At the GGA-PBEsol level, BiNbLi₂O₆ [R3] (uniaxial ε_[11̄00] = -2.4%, ε⊥ = 0) shows a calculated energy gap of 1.55 eV.
At the r²SCAN level, ZnCd₃S₂Se₂ [Pm] (under uniaxial strain of +1.5% in the [010] direction) shows a calculated energy gap of 1.09 eV.